Calculated properties

With PBEsol, we obtain for a (101) superlattice of rutile TiO2 and SnO2 (3 and 1 cation planes in turn, stress-free, space group Pc, the ideal rutile cell's axes, single domain at 0 K and fixed strain) (remark: the same calculation in r2SCAN+rVV10 missed its lab check; the rutile cell can't hold a distortion that may lower it; functionals disagree on whether it's polar; the cell is polar, so this may be a frozen ferroelectric's response; undoped rutile TiO2 comes out much too soft) a Tr(ε_static)/3 of 64.9, an out-of-plane static relative permittivity of 43.8, a static k-value in the a direction of 63.1, a static permittivity ε_b of 78.6 and a static dielectric constant along c of 53.1. With r²SCAN+rVV10, we obtain for the etch step (*C)2(*CH)CH + HF(g) + HF(g) → (*C)2(*CH)CF + HF(g) + H2(g) (HF replacing H, with a second HF as the proton's relay) on diamond(100)-(2×1), with one H on each dimer atom (1.01 nm² cell) (remark: the saddle may be that of another motion) a zero-point energy correction to the barrier relative to the adsorbed reactant of -0.28 eV and a zero-point vibrational energy (ZPVE) contribution to the transition state energy relative to isolated reactants of -0.17 eV. Calculations on the abstraction reaction Ti(CH3)Cl3 + CH3 → Ti(CH3)Cl2 + CH3Cl in the gas phase with transition-state theory with Eckart tunneling on PBE0-D3(BJ)//ωB97X-D3(BJ) (remark: not checked against measurements) yield a log10 k_HPL at 100 °C (k in cm³/molecule/s) of -19.0, a log10 k_HPL at 200 °C (k in cm³/molecule/s) of -17.6, a log10 k_HPL at 300 °C (k in cm³/molecule/s) of -16.6 and a log10 k_HPL at 400 °C (k in cm³/molecule/s) of -16.0. With r²SCAN+rVV10 + harmonic transition-state theory on rescaled rev-vdW-DF2 geometries and vibrations, we obtain for F diffusion into the Al-terminated NiAl(100) surface (1.5 F/nm², most stable surface site → most stable subsurface site within the top 2.15 Å) (remark: not checked against measurements) a log₁₀ rate constant (s⁻¹) at 200 °C of -41.8, a log₁₀ rate constant (s⁻¹) at 300 °C of -32.4 and a log₁₀ rate constant (s⁻¹) at 400 °C of -25.8. Calculations on the reaction O(g) → O(surface) on initially bare 4H-SiC(11-20) slab + 7.5 O nm⁻² (surface area of 1.07 nm² per cell) with rev-vdW-DF2//r²SCAN+rVV10 (remark: r2SCAN+rVV10 missed its lab check on metals; a rebuilt layer, which a real surface needn't reach) yield a coverage-averaged reaction energy, 0 → this coverage of -7.36 eV. Calculations on the band of the rock of NH2 bonded to Si (4 modes per cell) at the reacting site before the step N-H* + MoO2Cl2 → N-MoO2Cl* + HCl on Si(100)-(2×1), with one NH2 and one H on each dimer, and every NH2 on the same side of the row (1.2 nm² cell) with rev-vdW-DF2 (remark: not checked against measurements) yield an integrated IR absorption intensity per cell, polarised along the surface normal of 0.1 km/mol. With r2SCAN, we obtain for one impact of a neutral 5 eV F atom on clean (100) surface of TiN (0 K slab, normal-incidence trajectory whose line lies 1.08 Å from N at the top and 1.12 Å from Ti 0.2 Å under the top, taken at the projectile's force maximum) (remark: not checked against measurements; one trajectory, not a mean) a system potential energy measured from that of the unperturbed target and the free projectile of 1.96 eV. With DD-r²SCAN, we obtain for Bi on Si's site in Si2N2O (space group Cmc21) (net spin 0 μB at charge -1 and 1 μB at charge -2) (remark: it has rearranged away from the named sites; one charge is never the lowest (negative U)) a (−1/−2) CTL above the VBM of 6.93 eV and a (−1/−2) CTL below the CBM of 1.11 eV. Calculations on Zn on W's site in amorphous Ni55W45 (mean over sites) with PBEsol on r²SCAN geometries (remark: the same calculation in r2SCAN missed its lab check; a learned potential made the glass; only 1 site gave a value; sites were chosen for an easy hop of the host's atom) yield an activation energy offset from tungsten self-diffusion by vacancy hopping (migration energy difference minus vacancy binding energy) of -0.76 eV. With r2SCAN, we obtain for a Ga atom (neighbours O at 1.82, 1.91 and 1.92 Å; H at 1.61 Å; nearest metal Ga at 2.87 Å; 1.62 Å from the defect) at an O vacancy holding one H (charge +1; as H on metal; the missing O was bonded to 2 Ga and 1 Zn; nearest metals Ga at 1.7 Å, Ga at 1.7 Å, Zn at 2.6 Å, Ga at 3.5 Å and Zn at 3.5 Å) in amorphous phase of In-Ga-Zn-O with 2:3:1 cation stoichiometry (remark: such values missed their lab check; a learned potential made the glass; includes a lasting rearrangement of the glass) a quadrupole interaction constant C_Q of the ⁷¹Ga nucleus of -16.4 MHz and an asymmetry η_Q of the quadrupole coupling tensor of 0.83. Calculations on the etch step (*O)SiF3 + HCl(g) + NH3(g) → *OH + NH3(g) + SiClF3(g) (HCl breaking the last Si-O back bond, with NH3 as the proton's relay; once the site has reacted with 2 HF) on α-cristobalite SiO2(101) at a single-silanol coverage of 4.9 groups/nm² (simulation cell of 1.63 nm²) with r²SCAN+rVV10 (remark: this method missed its lab check on barriers; a higher saddle may lie on the way; the saddle covers only a later part of the step; the saddle covers only part of the step) yield a reverse activation energy from an intermediate of 0.50 eV. With HSE06 ΔSCF on r²SCAN geometries, we obtain for an In atom (with a share of the trapped electrons; neighbours O at 2.08, 2.16, 2.24 and 2.33 Å; nearest metal In at 2.91 Å; 1.9 Å from the defect) at an O vacancy with one H 2.5 Å away (charge -1; as H on metal; the missing O was bonded to 2 In, 1 Ga and 1 Zn; the metals nearest to the vacant site are In at 1.8 Å, In at 1.9 Å, Ga at 2.3 Å, Zn at 2.5 Å and Zn at 3.7 Å) in amorphous phase of In-Ga-Zn-O with 1:3:2 cation stoichiometry (remark: not checked against measurements; a learned potential made the glass; metals trap two of the electrons, and in HSE06 such forms are almost never as stable as charge +1; without the cell's charged background, about 0.2 eV higher per unit of positive charge) a ΔBE(In 3d) relative to the In mean in the defect-free film of -0.40 eV. Calculations on a Si dangling bond (backed by three O) with added OH near the interface of SiO2 on Si0.5Ge0.5(001) strained to Si (3.2 Å into the amorphous SiO2 from interface 2) with HSE06 (remark: one site in one model) yield a total spin moment in charge state 0 of 0.00 Bohr magnetons. Calculations on a ligand-transfer intermediate in the gas-phase reaction IrHF5 + AlH3 → IrH2F4 + AlH2F (S = 3/2, reacting bonds limited to Ir-F (old) and Al-F (new)) with r²SCAN-D4//ωB97X-D3(BJ) (remark: not checked against measurements; strong spin-orbit coupling is left out) yield an enthalpy minus the summed enthalpies of the isolated reactants, all at 298 K of -230.9 kJ mol⁻¹. With HSE06, we obtain for antimony-site silver (Ag_Sb) in stibnite Sb2S3 (at the 4c position, 6 × S at ⟨d⟩ = 2.84 Å) (remark: a lower state may be missing; less sure for a partly filled d or f shell; a charge may not be stable) a (−2/−4) CTL above the VBM of 1.68 eV and a (−2/−4) CTL below the CBM of 0.16 eV. With binary-encounter-Bethe (BEB) theory on G0W0 levels//ωB97X-D3(BJ), we obtain for gaseous InCl(NMe2) (name: chloro(dimethylamido)indium) (remark: not checked against measurements) an electron energy E_max at peak ionization cross section of 70 eV. Calculations on the decomposition CH3OH* → CH3* + OH* at 1.2 PhEt nm⁻² precoverage on Mo(321) (1.67 nm² cell, PhEt: ethylbenzene) with harmonic transition-state theory on rev-vdW-DF2 (remark: this method missed its lab check on clean surfaces' barriers; any barrier to entering the layer is left out) yield a log10(reaction probability per collision from the gas) at 300 °C, site blocking by the layer ignored of -1.7. Calculations on one N2 molecule in vitreous As2Se3 (at the bottleneck of one simulation cell, centered 2.44 Å from the nearest atom of the unperturbed glass, shortest guest–host contact N···Se 2.86 Å) with r²SCAN on r²SCAN+rVV10 geometries (remark: not checked against measurements; a learned potential made the glass; the top is approximate, as no saddle converged) yield an E_a for permeation (highest transition state on the easiest route through the glass vs. the free gas) of 0.88 eV and a percolation barrier for diffusion through the glass, measured from the deepest site of 0.81 eV. Calculations on a Zn atom (bonded to 4 O; 3.37 Å from the defect) at an O vacancy holding one H (charge -1; as H on metal; the missing O was bonded to 3 In and 1 Zn; nearest metals In at 2.2 Å, In at 2.2 Å, Zn at 2.3 Å, In at 2.3 Å and In at 3.1 Å) in amorphous In-Zn-O with In:Zn = 1:2 with r2SCAN (remark: not checked against measurements; a learned potential made the glass; it may ionize in a larger cell; metals trap two of the electrons, and in HSE06 such forms are almost never as stable as charge +1; without the cell's charged background, about 0.2 eV higher per unit of positive charge; with the core hole its sign may differ) yield a ΔE_B(Zn 1s, initial state) with respect to the pristine-film Zn average of 0.02 eV and a change in the atom's initial-state Zn 1s binding energy on introducing the defect of 0.05 eV. Calculations on a Ga atom (bonded to 4 O; 2.36 Å from the defect) at interstitial H (charge -1; as a hydroxyl; nearest metals Ga at 2.4 Å, Zn at 2.5 Å, Zn at 2.5 Å, Ga at 2.8 Å and Ga at 3.0 Å) in amorphous Ga-Zn-O with Ga:Zn = 1:1 with r2SCAN (remark: not checked against measurements; a learned potential made the glass; metals trap two of the electrons; without the cell's charged background, about 0.2 eV higher per unit of positive charge; with the core hole its sign may differ) yield a ΔE_B(Ga 1s, initial state) with respect to the pristine-film Ga average of -0.17 eV and a change in the atom's initial-state Ga 1s binding energy on introducing the defect of 0.23 eV. With r²SCAN ΔSCF on r²SCAN+rVV10 geometries, we obtain for a C atom (in C5HF6O2; bonded to 3 F and C; C-F 1.33 to 1.37 Å, C-C 1.54 Å) of reacted hexafluoroacetylacetone (enol) (split into C5HF6O2 (on In) and H (on O)) on bixbyite-phase In2O3(111) after hydroxylation, with 3.4 OH/nm² in bridging positions (θ = 0.56 nm⁻²) (remark: its lab check passed, but had no case like this; other products may be lower; less sure, as electrons probably drifted into a level that the hole pulls down) a BE(C 1s) relative to E_vac of the surface prior to adsorption (single-line experimental calibration) of 297.03 eV. Calculations on an O atom (bonded to 1 H at 0.99 Å, 1 Zn at 2.05 Å and 1 In at 2.15 Å; bonded to the added H; 3.4 Å into the amorphous InGaZn4O7 from the interface) at an O vacancy with added NH (charge +6; 1.6 Å into the amorphous InGaZn4O7 from the interface) in a stack of HfO2 on InGaZn4O7 (both amorphous) with HSE06 ΔSCF (remark: atoms' shifts narrowly missed their lab check; one small model of the interface; includes a wider rearrangement of the stack; an unsure alignment; atoms move off their sites; the passivant doesn't stay bonded at the defect) yield a XPS binding-energy shift of O 1s from the same atom's defect-free value of 1.27 eV. Calculations on the removal of one surface atom as GeI4(g) on Ge(100) slab with I surface coverage of 12.5 atoms per square nanometre, built from the bare p(2×2) surface with buckled dimers (surface area of 1.28 nm² per cell) with HSE06//r²SCAN+rVV10 (remark: not checked against measurements; a lower structure may exist; a rebuilt layer, which a real surface needn't reach; an upper bound) yield a removal energy at the easiest site found, with any ligands taken from the surface of 0.60 eV. With r²SCAN on HSE06 geometries, we obtain for Co on Zr's site in monoclinic ZrO2 (space group P21/c) (charge -2, spin 3/2, about C1 symmetry) a combined contribution of all cobalt atoms to the net spin magnetisation of 2.71 electrons, a combined contribution of all oxygen atoms to the net spin magnetisation of 0.27 electrons and a combined contribution of all zirconium atoms to the net spin magnetisation of 0.02 electrons. Calculations on an yttrium–yttrium defect pair (Y_Al–Y_Al) in AlN (charge -1, spin 1/2, about Cs symmetry, nucleus: Al with 4 N at 1.82 to 1.91 Å, 3.13 Å from the atom with the most spin, mean of 2 alike) with HSE06 yield a quadrupole coupling constant C_Q(²⁷Al) of 4.74 MHz, an asymmetry of the EFG tensor of 0.41, a site spin magnetisation (Voronoi-cell integration) of 0.007 electrons, a s-projected spin magnetization within the atom's PAW sphere of 0.002 electrons, a N_p↑ − N_p↓ in the atom's PAW sphere of 0.002 electrons and a d-orbital spin population in the atom's PAW sphere of 0.001 electrons. Calculations on MeOH adsorbed on fluorinated wurtzite ZnO(0001), with 5.6 bridging F per nm² (undissociated, 0.92 molecules/nm²) with ωB97M-V//r²SCAN+rVV10 (remark: not checked against measurements; the slab has an unscreened polarization field; a bond of the surface opens) yield an adsorption energy, defined as E(adsorbate/surface) − E(surface) − E(free adsorbate) of -1.16 eV. Calculations on an ordered monolayer of the carboxylic acid C7HF5O2 (R-COOH → RCOO* + ½ H2, R = pentafluorophenyl) on bare Cu(100) surface (coverage 3.94 molecules nm⁻², 2 per surface cell) with optB88-vdW on rev-vdW-DF2 geometries (remark: this kind of calculation missed its lab check; such changes were mostly too negative; noisy by about 0.05 eV) yield a coating-induced work function change of 0.64 eV. Calculations on an ordered substitutional alloy with Cd occupying 1/8 of the In sites in InP (space group F-43m) (neutral In7CdP8 supercell, space group F-43m, uniaxial tension along [111], all other stress components relaxed) with r2SCAN yield a shortest In–P bond length at peak stress among bonds present in the unstrained crystal of 2.57 Å, a longest In-P distance at maximum stress among pairs that are neighbours in the undeformed lattice of 3.00 Å, a shortest Cd–P bond length at peak stress among bonds present in the unstrained crystal of 2.64 Å and a longest Cd-P distance at maximum stress among pairs that are neighbours in the undeformed lattice of 2.80 Å. With harmonic transition-state theory on r²SCAN+rVV10//rev-vdW-DF2, we obtain for the reaction SiH3N(CH3)2* → N(CH3)2* + SiH3* on Si-terminated C54-TiSi2(111) precovered with 3.9 (Cp) per nm² (in-plane cell area 1.82 nm²) (remark: the same calculation in rev-vdW-DF2 missed its lab check on clean surfaces' barriers; the layer has a lower arrangement that the search missed; the surface itself rearranges; the layer rearranges into a higher form than its reference, and a lower one may exist; getting through the layer probably has a higher barrier; may be too fast, as any rise to the separated fragments isn't counted) a log10(reaction probability per collision from the gas) at 300 °C, site blocking by the layer ignored of -12.5. Calculations on interstitial H near the HfO2/Ge(001) interface (7.0 Å into Ge from interface 1, upper Ge(001)/HfO2 interface, 2 Ge bonds at q = +1, 1 Ge bonds at q = -1) with HISS (remark: one site in one model; shallow levels aren't counted) yield a stable defect charge at E_F − E_V = 0, with E_V that of Ge of 1 e and a stable charge state with the Fermi level at the conduction band minimum of Ge of -1 e. Calculations on a silicon–aluminum defect pair (Si_La–Al_La) in hexagonal La2O3 (space group P-3m1) (lowest-energy configuration for each charge state) with HSE06 (remark: depends on the cell's size; not checked against measurements) yield a relaxation volume of the defect with charge -1, electron chemical potential at the VBM of 5.6 Å3, a relaxation volume ΔV_rel of the -1 charge state, Fermi energy at the conduction band edge of 4.7 Å3, a biaxial strain coefficient of the formation energy ((001) plane, tensile strain positive) in charge state -1, Fermi energy at the valence-band maximum of 116 meV/%, a minimum ∂E_form/∂ε over orientations, uniaxial tension along [100] with lateral relaxation, charge state -1, Fermi level at E_v of 2 meV/% and an upper limit over orientations of the formation energy vs. tensile strain slope, uniaxial stress along [100], charge -1, Fermi energy at the valence band edge of 54 meV/%. Calculations on low-density amorphous InGaZnO4 (mass density 4.75 g/cm³) containing an F_i defect (charge state -1, fluoride ion, F–Zn bond lengths 1.96 and 2.29 Å) with r2SCAN (remark: a learned potential made the glass) yield a harmonic wavenumber of the highest localised defect vibration (host immobilised) of 335 cm-1 and an atoms-in-molecules (AIM) charge on that fluorine atom of -0.81 e.